{"formula": "Sc2Cl3Br3", "sg": "Pm", "xc": "PBEsol", "remark": "doubtful", "electron band mass [m0]": 1.28}
{"formula": "KLaTi2O6", "sg": "Fm-3m", "xc": "PBE", "electron band mass [m0]": 0.59}
{"formula": "Pb2TiSnO6", "sg": "Amm2", "case": "+4.5% shear strain between [001] and [010]", "xc": "PBE", "electron band mass [m0]": 0.43}
{"formula": "Ga3AlP2Sb2", "sg": "Pmm2", "xc": "AM05", "remark": "doubtful: the gap is so narrow that the bands may be inverted", "electron band mass [m0]": 0.06}
{"formula": "MgCdS2", "sg": "R-3m", "case": "-0.8% uniaxial strain along [11-20]", "xc": "PBE+D4", "remark": "doubtful", "electron band mass [m0]": 0.29}
{"formula": "demicheleite-(Cl) (BiSCl)", "case": "-0.5% biaxial strain in the (001) plane", "xc": "r2SCAN+D3(BJ)", "electron band mass [m0]": 0.63}
{"formula": "InGa2AlAs4", "sg": "Cm", "xc": "TASK", "remark": "doubtful", "electron band mass [m0]": 0.11}
{"formula": "InAlN2", "sg": "P3m1", "case": "+1.2% shear strain between [1-100] and [0001]", "xc": "PBE", "electron band mass [m0]": 0.12}
{"formula": "In5S5Cl", "sg": "P21/m", "case": "+2.25% biaxial strain in the (001) plane", "xc": "PBE", "remark": "doubtful: the k-points may have missed a band edge, or a crossing of bands", "electron band mass [m0]": 0.49}
{"formula": "La2Ti2O7", "sg": "Cmc2_1", "case": "-3.6% uniaxial strain along [010]", "xc": "PBEsol", "electron band mass [m0]": 1.39}
{"formula": "AlGaB2N4", "sg": "Amm2", "case": "+2% uniaxial strain along [001]", "xc": "LDA", "electron band mass [m0]": 0.49}
{"formula": "LiMnAsO4", "sg": "I-4", "case": "-0.8% uniaxial strain along [001]", "xc": "PBE", "electron band mass [m0]": 0.46}
{"formula": "In2SeS", "sg": "P-6m2", "xc": "LDA (VWN)", "electron band mass [m0]": 0.07}
{"formula": "PbSrSn2O6", "sg": "Pmm2", "xc": "r²SCAN", "electron band mass [m0]": 0.27}
{"formula": "Zn2SiO4", "sg": "I-42d", "case": "+1.2% uniaxial strain along [001]", "xc": "PBEsol", "electron band mass [m0]": 0.33}
{"formula": "paraelectric LiTaO3", "case": "at 16 GPa", "xc": "r²SCAN", "electron band mass [m0]": 0.69}